First-principles data

| Compound | Symmetry | Case | Theory | Result |
|---|---|---|---|---|
| Al$_2$Co$_3$Cu | P4mm, #99 | +1.5% equibiaxial strain in (001) | GGA-PBEsol | volume 11.5 Å^3/atom |
| BeZn3S4 | P-43m | +1.6% uniaxial strain along [001], other dimensions held | HSE06 hybrid DFT | calculated E$_g$ (direct) 3.914 eV |